With DFT (PBEsol), we obtain for a pseudomorphic Ru overlayer on Pt(111) at 1 ML coverage (remark: the added element's arrangement is assumed) a surface d-band centre of Ru, referenced to the Fermi energy of -1.43 eV.